DFT results

diamond cubic Si (No. 227), (Mnᵢ + Ga_Si) complex, charge +1, spin 5/2, about C3v symmetry, nucleus: Si with 4 Si at 2.35 to 2.36 Å, 4.62 Å from the atom with the most spin, mean of 3 alike; r2SCAN on HSE06 geometries (remark: the isotropic part lacks core polarization); ²⁹Si a_iso -1.96 MHz; anisotropic part b of the silicon-29 hyperfine interaction (where A∥ = a + 2b) -0.27 MHz
4H-SiC (No. 186), point defect Ir_Si, 4H polytype, charge -1, spin 1, on the hexagonal site of Si, about Cs symmetry, nucleus: Si with 4 C at 1.85 to 1.90 Å, 3.08 Å from the atom with the most spin, mean of 2 alike; r2SCAN on HSE06 geometries (remark: the ground state is unsure; the isotropic part lacks core polarization); ²⁹Si a_iso -11.5 MHz; anisotropic part b of the silicon-29 hyperfine interaction (where A∥ = a + 2b) -0.52 MHz